Calculated properties

crystal, symmetry, functional, result
Sn2Re2STe7, P3m1, HSE06, mean density of states in a window of roughly ±0.4 eV centred on E_F 0.436 states/eV per atom
Cd₆STe₅, No. 156, Stillinger-Weber (force field), volume 32 Å³ per atom